Calculated properties

The reaction NH2(surface) + 1/2 Br2(g) → Br(surface) + 1/2 N2(g) + H2(g) on GaN(0001) with 75% of the surface Ga atoms terminated by NH2 and 25% by NH3, after replacement of 1.0 NH2/nm² with Br (simulation cell with a 1.05 nm² cross-section parallel to the surface) was studied in RPBE//r2SCAN+rVV10 (remark: not checked against measurements; the polar slab has an unscreened field), where its avg. reaction energy, zero to current coverage equals -0.80 eV.

Within RPBE//r2SCAN+rVV10, the reaction H(g) → H(surface) on rutile SnO2 (110), bare to start, with adsorbed H at 6.2 per nm² (simulation cell with a 1.29 nm² cross-section parallel to the surface) (remark: not checked against measurements; a rebuilt layer, which a real surface needn't reach; electrons probably enter the slab's conduction band, so it's sensitive to the cell and method; sensitive to the slab's thickness) is found to have an avg. reaction energy, zero to current coverage of -3.03 eV.

Within RPBE//r2SCAN+rVV10, the reaction HCl(g) → HCl(surface, split or whole) on 4H-SiC(000-1) surface with every top C atom bearing one H, once 1.0 HCl/nm² have been adsorbed (simulation cell with a 0.98 nm² cross-section parallel to the surface) (remark: r2SCAN+rVV10 missed its lab check on metals; a rebuilt layer, which a real surface needn't reach; on the hexagonally stacked one of this polytype's two terraces) is found to have an avg. reaction energy, zero to current coverage of -0.13 eV.

The reaction Cl(g) → Cl(surface) on rhodium (100) surface, bare before adsorption, with 10.5 × 10¹⁴ Cl atoms/cm² adsorbed (simulation cell with a 1.15 nm² cross-section parallel to the surface) was studied in rev-vdW-DF2//r2SCAN+rVV10 (remark: r2SCAN+rVV10 missed its lab check; r2SCAN+rVV10's magnetism here may be an artefact), where its avg. reaction energy, zero to current coverage equals -3.17 eV.